DFT results

## Sc2PdAg (Fm-3m)
r²SCAN results
average DOS within approximately ±0.2 eV of the Fermi level: 0.731 states/eV per atom
Fermi velocity averaged over the Fermi surface: 5.204 10⁵ m/s
G_Hill: 32.15 GPa
E_Hill: 87.53 GPa
C11: 139.0 GPa
C12: 88.36 GPa

## cesium lead zinc sulfide (Cs2PbZn2S4) (C2/m), +1.6% biaxial strain in the (001) plane, other dimensions held
r²SCAN results
lowest photon energy hν with α ≥ 10 μm⁻¹: 3.294 eV
reflectivity at 589 nm: 18.91 %
refractive index at 589 nm: 2.539
extinction coefficient at 589 nm: 0.001
refractive index at 193 nm: 1.760
extinction coefficient at 193 nm: 1.176

## Sn9Ge3Si8 (C2), +2% uniaxial strain along [001]
BEEF-vdW results
cell volume per atom: 28.2 Å^3/atom

## rubidium bismuth sulfide (RbBiS2) (R-3m)
HSE results
calculated E_g (direct): 2.479 eV

## Zn2Ge2Sb3P (C2)
MACE-MPA-0 (machine-learned potential) results
cell volume per atom: 26.7 Å^3/atom

## magnesium molybdenum nitride (Mg3MoN3) (Cmcm)
PET-OMAD-S (machine-learned potential) results
cell volume per atom: 11.9 Å^3/atom

## AgI3 (R-3m), at 1.5 GPa
r²SCAN results
volumetric strain: -6.548 %

## Ti-Mo-Al compound TiMo2Al2 (P4/mbm)
PBEsol+DMFT results
largest long-lived d-shell local moment in the paramagnetic state: 0.082 μB
maximum short-time (τ = 0) d-shell moment: 1.721 μB
ratio of the quasiparticle effective mass to the band mass: 1.144